Calculated properties

Task: estimate the harmonic transition-state theory on rev-vdW-DF2 result for the reaction SiClI2* → SiI2* + Cl* on Co/Si-terminated CoSi(100) (remark: this method missed its lab check on barriers).
Answer: log10 k_fwd (s⁻¹) at 200 °C 8.7, log10 k_fwd (s⁻¹) at 300 °C 9.4, log10 k_fwd (s⁻¹) at 400 °C 9.8 and log10 of the backward rate constant in site⁻¹ s⁻¹ at 300 °C and unit coverages 7.7

Q: What does optB88-vdW//rev-vdW-DF2 give for *SiF3CH3 → *SiF2CH3 + *F on the Ni/Si-terminated NiSi(111) facet (remark: not checked against measurements)?
A: The reaction energy for separately adsorbed reactants and products is -0.85 eV.

Q: What does r2SCAN+rVV10 on rev-vdW-DF2 geometries give for an ordered monolayer of the carboxylic acid C5H10O2 (R-COOH → RCOO* + ½ H2, R = butyl) on bare Cu(111) substrate (4.55 molecules per nm², 1 per cell) (remark: not checked against measurements)?
A: The ΔE_rxn per molecule (vs uncoated surface + gas, negative if favourable) is -1.10 eV and the work function of the surface without the monolayer is 4.94 eV.

Q: What does binary-encounter-Bethe (BEB) theory on Hartree-Fock orbitals with an ωB97M-V threshold give for gaseous Ge(OH)(OiPr) (name: hydroxo(isopropoxo)germanium) (remark: not checked against measurements)?
A: The total electron-impact ionization cross section at the peak is 13.9 Å² and the electron energy at the peak of the ionisation cross section is 80 eV.

Q: What does ωB97M-V/SMD//B3LYP-D4 give for the first intermediate in the aqueous cleavage of the Sn-O bond of Sn(CH3)(OH)2-OSn(OH)2CH3 (a cluster model of a tin-oxo resist) by two HF (3 further explicit waters, etchant at 1 mol/L, its parts already together, a path on which the metal first binds the new group; at this point: with the bond whole and a new group other than water on the metal)?
A: The Wiberg bond order between the central Sn and the leaving O is 0.48, the charge of the central Sn in Knizia's intrinsic atomic orbital scheme is 1.89 e, the leaving O atom charge (IAO) is -0.87 e and the Wiberg bond order (WBO) of the new tin–fluorine bond is 0.39.

Q: What does r2SCAN+rVV10 give for antipolar Pbca-Hf0.5Zr0.5O2 with 6.25% of the host cations replaced by lanthanum and 1.56% of the oxygen sites left vacant to compensate (clamped to the polar phase's (111) plane at +3% biaxial strain, in its own lowest orientation, one quasi-random Hf15Zr15La2O63 cell) (remark: not checked against measurements)?
A: The shortest axis of the pseudocubic unit cell is 5.136 Å, the pseudocubic lattice parameter bpc, with apc ≤ bpc ≤ cpc is 5.148 Å and the longest cell edge in the pseudocubic setting is 5.322 Å.

Task: estimate the optB88-vdW//rev-vdW-DF2 result for CNH2 adsorbed on Ni-terminated δ-Ni2Si(100) (axes b < a < c) (remark: the same calculation in rev-vdW-DF2 missed its lab check).
Answer: formation energy relative to CH4(g), NH3(g) and H2(g) 1.81 eV

Task: estimate the r2SCAN result for a Zn atom (bonded to 4 O; 2.59 Å from the defect) at interstitial H (charge -1; as a hydroxyl; nearest metals Ga at 2.4 Å, Zn at 2.5 Å, Zn at 2.5 Å, In at 2.5 Å and Zn at 2.6 Å) in amorphous oxide with a metal composition of In:Ga:Zn = 2:1:3 (remark: such values missed their lab check; a learned potential made the glass; it may ionize in a larger cell; metals trap two of the electrons, and in HSE06 such forms are almost never as stable as charge +1; includes a lasting rearrangement of the glass).
Answer: electric quadrupole interaction constant C_Q(⁶⁷Zn) -25.7 MHz and electric field gradient asymmetry parameter 0.36

Q: What does LAK on r2SCAN geometries give for an O atom (bonded to 1 In and 2 Ga; 2.80 Å from the defect) at an O vacancy (charge +2; the missing O was bonded to 2 In and 1 Ga; nearest metals Ga at 2.1 Å, In at 2.5 Å, In at 2.5 Å, Ga at 2.6 Å and Ga at 3.3 Å) in InGaZnO4 (amorphous) (remark: such values missed their lab check; a learned potential made the glass)?
A: The ¹⁷O quadrupolar coupling constant C_Q is 5.11 MHz.

Q: What does rev-vdW-DF2//r2SCAN+rVV10 give for OH-terminated a-Ta2O5 with 0.8 HF/nm² adsorbed (rearranged structure) (1.27 nm² cell) (remark: one patch of a glass that a learned potential made)?
A: The shift of the vacuum level from the unmodified surface, relative to the potential deep in the slab is 0.31 eV.

Task: estimate the r2SCAN result for PtYP (P-6m2).
Answer: lattice parameter along the a axis 4.101 Å and unit cell dimension c 3.920 Å

Task: estimate the ωB97M-V//ωB97X-D3(BJ) result for gaseous HfCl4(SMe2) (name: tetrachloro(dimethyl sulfide)hafnium) (remark: not checked against measurements).
Answer: vertical ionization energy 10.06 eV, AIE 9.03 eV, E(neutral) − E(anion) with both at the neutral equilibrium geometry 0.50 eV, adiabatic electron affinity Eea 0.87 eV and first VDE of the corresponding monoanion 1.59 eV

Q: What does HSE06 on r2SCAN+rVV10 geometries give for a 4-layer stack of InSe in AbbA BccB CbbC BaaB stacking (sites lettered from the bottom, anions in capitals) (remark: not checked against measurements)?
A: The valence-band maximum (VBM) energy referenced to the upper vacuum level, at a fraction 0.11 of the path from Γ to K is -5.939 eV, the layer 1 character of the valence-band maximum (bottom layer = 1) is 15 %, the layer 2 character of the valence-band maximum (bottom layer = 1) is 35 %, the layer 3 character of the valence-band maximum (bottom layer = 1) is 35 %, the layer 4 character of the valence-band maximum (bottom layer = 1) is 15 % and the conduction band minimum at Γ relative to the top vacuum level is -4.420 eV.

Task: estimate the transition-state theory on rev-vdW-DF2//r2SCAN+rVV10 result for the reaction N-H* + Hf(OtBu)4 → N-Hf(OtBu)3* + tBuOH (Hf(OtBu)4 = tetrakis(tert-butoxo)hafnium) at a full inhibitor layer of acetylacetone (enol) (bound by Hacac + NH2* → C5H7O2* + NH3; 3.4 per nm²), less one molecule per cell, on a-Si3N4 with an areal density of 4.3 per nm² for NH2 and 4.3 per nm² for NH (1.16 nm² cell, gas at 10 Pa) (remark: not checked against measurements; a higher saddle may lie on the way; crowded by its periodic images; its edge-sharing tetrahedra may be unusually reactive; one patch of a glass that a learned potential made; the slab has a lower form; with estimated vibrations).
Answer: log10 of the site-normalized net reaction rate in s⁻¹ at 150 °C, with competing channels neglected -42.4, log10 of the site-normalized net reaction rate in s⁻¹ at 250 °C, with competing channels neglected -35.4 and log10 of the site-normalized net reaction rate in s⁻¹ at 350 °C, with competing channels neglected -30.7

Task: estimate the transition-state theory on HSE06-D3(BJ)//r2SCAN+rVV10 result for the reaction HfCl4 → HfCl3* + Cl* on wurtzite-structure (B4) CoO(0001) with 5.7 bridging OH per nm², standing in for the native oxide of cobalt (1.40 nm² cell, gas at 10 Pa) (remark: r2SCAN+rVV10 missed its lab check on sticking probabilities).
Answer: lg(k_rev/s⁻¹), T = 250 °C 4.0 and log10 of the reaction probability at 250 °C 0.0

Task: estimate the PBEsol on HSE06 geometries result for an arsenic atom occupying an oxygen lattice site (AsO) in monoclinic hafnium oxide (charge 0, spin 1/2, on the O site with 3 Hf at a mean 2.08 Å, about C1 symmetry, nucleus: Hf with 6 O at 2.06 to 2.28 Å and 1 As at 2.50 Å, 2.5 Å from the atom with the most spin) (remark: this charge is never the stable one).
Answer: Voronoi atomic spin population ρ 0.069 electrons

Q: What does r2SCAN give for interstitial H at the (114)[1-10] symmetric tilt grain boundary in C11b MoSi2 (most stable site, one solute atom per 0.81 nm²)?
A: The nearest Mo neighbour distance from the H solute is 1.81 Å, the nearest Si neighbour distance from the H solute is 2.10 Å, the Bader partial charge of the H impurity atom is -0.33 e and the hydrogen solute atomic volume from Voronoi analysis is 9.6 Å³.

Task: estimate the ωB97M-V/SMD//B3LYP-D4 result for the first transition state in the aqueous cleavage of the Si-Si bond of Si(OH)3-SiH3 (a cluster model of silicon) by water (helped by ethylenediamine) (3 further explicit waters, etchant at 1 mol/L, associative path; at this point: Si-O forms and 2 H transfers).
Answer: Wiberg bond index of the Si–Si bond to the leaving group 0.87, charge of the central Si in Knizia's intrinsic atomic orbital scheme 1.51 e, leaving Si atom charge (IAO) 0.26 e and Wiberg index of the developing Si···O bond 0.36

Q: What does ωB97M-V//ωB97X-D3(BJ) give for the reaction SeBr2⁺(g) → SeBr(g) + Br⁺(g) (remark: not checked against measurements)?
A: The dissociation energy at 0 K is 4.64 eV.

Task: estimate the RPBE//rev-vdW-DF2 result for surface decomposition of SiCl3F* to SiCl2F* + Cl* on the Si termination of CoSi2(111) (remark: not checked against measurements).
Answer: reaction energy for separately adsorbed reactants and products -0.36 eV

Q: What does DD-r2SCAN give for an oxygen-site vacancy (VO) in monoclinic gallium oxide (on the O site with 4 Ga neighbours at a mean 2.01 Å, net spin 0 μB at charge +2 and 1 μB at charge +1, in a metastable form at charge +1) (remark: one charge is never the lowest (negative U); the host also self-traps holes; such barriers missed their lab check, and real ones can be far lower)?
A: The classical hole trapping barrier from configuration-coordinate potential energy curves, defect charge +1 before capture is 2.17 eV.

Q: What does DD-PBE0 on HSE06 geometries give for an iridium interstitial (Ir_i) in low quartz (silica) (charge +1, spin 1, about C2 symmetry, nucleus: Si with 4 O at 1.60 to 1.63 Å, 3.4 Å from the atom with the most spin, mean of 2 alike)?
A: The Voronoi atomic spin population ρ is 0.000 electrons.

Q: What does one-shot HSE06 on r2SCAN+rVV10 orbitals and geometries give for a free-standing (-111) slab of monoclinic (P21/c) Hf0.5Zr0.5O2 with 8 cation layers (Hf and Zr in alternate planes, in-plane lattice relaxed, with areas as cut, bare) (remark: not checked against measurements; the k-mesh can miss a band edge)?
A: The ionisation energy on the higher-vacuum-level side is 7.64 eV, the ionization energy (IE) on the side with the lower vacuum energy is 7.59 eV, the electron affinity Eea of the termination with the higher vacuum energy is 2.55 eV, the electron affinity (E_vac − EC), lower-E_vac surface is 2.50 eV and the computed bandgap energy (counting any surface states) is 5.09 eV.

Q: What does r2SCAN+rVV10//rev-vdW-DF2 give for CO-covered Si/Ti-terminated C54-TiSi2(131) (a < b < c setting) (1.11 nm² cell) (remark: not checked against measurements)?
A: The adsorption energy per adsorbate averaged over the adlayer, 0.9 per square nanometre, negative if bound is -1.93 eV, the adsorption energy per adsorbate averaged over the adlayer, 3.6 per square nanometre, negative if bound is -1.58 eV, the adsorption energy per adsorbate averaged over the adlayer, 5.4 per square nanometre, negative if bound is -1.41 eV, the adsorption energy per adsorbate averaged over the adlayer, 7.2 per square nanometre, negative if bound is -1.38 eV, the adsorption energy per adsorbate averaged over the adlayer, 9.0 per square nanometre, negative if bound is -1.29 eV and the adsorption energy per adsorbate averaged over the adlayer, 10.9 per square nanometre, negative if bound is -1.15 eV.

Q: What does scalar-relativistic r2SCAN give for a neutral V atom interacting with a neutral Sr atom in vacuum (lowest electronic state found)?
A: The E_HOMO at R = 1.2 Å is -2.61 eV, the E_HOMO at R = 1.3 Å is -2.70 eV, the E_HOMO at R = 1.4 Å is -2.43 eV, the E_HOMO at R = 1.5 Å is -2.25 eV, the E_HOMO at R = 1.6 Å is -2.84 eV and the E_HOMO at R = 1.8 Å is -3.20 eV.

Q: What does PBE0-D3(BJ)/SMD//B3LYP-D4 give for the aqueous cleavage of the Si-H bond of Si(BH3⁻)(SiH3)(OH)-H (a cluster model of silicon with boron) by water (3 further explicit waters, in pure water, direct path with no adduct) (remark: this method missed its lab check)?
A: The Gibbs free energy of the reactant complex relative to the separated reactants at 25 °C is 13.8 kJ/mol, the activation free energy ΔG‡ for Si–H scission with Si–O bond formation and 3 H transfers at 25 °C (referenced to infinitely separated reactants) is 135.4 kJ/mol and the Gibbs free energy of the product complex relative to the separated reactants at 25 °C is -54.7 kJ/mol.

Q: What does r2SCAN+rVV10//rev-vdW-DF2 give for the reaction RuO* → Ru* + O* on Ru(0001) (remark: the same calculation in rev-vdW-DF2 missed its lab check)?
A: The reaction barrier measured from the adsorbed reactant is 0.27 eV.

Q: What does LDA give for polar orthorhombic (Pca21) Hf0.5Zr0.5O2 with Y on 3.12% of the cation sites and Ta on 3.12% of the cation sites (stress-free, one quasi-random Hf15Zr15YTaO64 cell, single domain, axis 1 the long one and 3 along the polarization as counted from fluorite) (remark: not checked against measurements)?
A: The piezoelectric modulus d33 is -3.1 pm/V, the piezoelectric modulus d31 is -1.3 pm/V, the piezoelectric modulus d32 is -2.2 pm/V, the piezoelectric modulus d15 is -1.8 pm/V, the piezoelectric modulus d24 is 8.3 pm/V and the thin-film piezoelectric coefficient d33,f along c, substrate-clamped is -4.29 pm/V.

Q: What does HSE06 on r2SCAN+rVV10 geometries give for an unsupported 6-cation-layer (010) slab cleaved from ferroelectric o-ZrO2 (Pca21) (polar axis c, at +3% biaxial strain, bare) (remark: not checked against measurements)?
A: The parent-crystal energy at the film's strain, referenced to the bulk monoclinic P21/c phase at zero strain is 131.3 meV per cation.

Task: estimate the PBEsol result for Co substituting for Si at the coincidence interface of Si-terminated CoSi2(111) with bcc Ta(110) (one antisite atom per 1.22 nm², matched at 5:8 surface cells, rotated by 24.7°, Ta strained by 0.5% and -1.5%) (remark: not checked against measurements; an idealized interface, with no sites tried inside the Ta; the antisite atom relaxes over 1 Å off that site).
Answer: energy change on moving the solute from a substitutional site in bulk CoSi2 to the most stable segregation site -1.32 eV

Task: estimate the ωB97X-D3(BJ) result for gaseous RuCpEt (name: (cyclopentadienyl)(ethyl)ruthenium).
Answer: distance from the Ru centre to the nearest ligand C atom 2.048 Å, longest Ru–C distance from the central atom to a ligand 2.220 Å and angle between the Ru–C bond and the Ru–Cp centroid vector 140 °

Q: What does LAK + Boltzmann transport with a constant mean free path give for Rh3LaSi2 (Imma) (r2SCAN structure, axes c < a < b) (remark: the same calculation in r2SCAN missed its lab check; so anisotropic that a polycrystal's value can lie far from the mean)?
A: The Hall carrier density at 295 K from the absolute value of the average Hall coefficient is 0.290 ×10²² cm⁻³ and the μH/λ at 295 K (mean free path λ in nm) is 5.28 cm²/(V s).